DFT results

* short-circuited W(110)/Hf₀.₅Zr₀.₅O₂(001)/W(110) capacitor with a polar Pca2_1 film, 8 cation planes thick, ordered alloy, at -2% biaxial strain, bcc W strained to fit the film, abrupt single-domain model, polarization counted from cubic fluorite, planes counted from the interface that the polarization points away from: r²SCAN+rVV10 (remark: not checked against measurements) Bader charge averaged over the cations in cation plane 7 2.66 e, Bader charge averaged over the cations in cation plane 8 2.27 e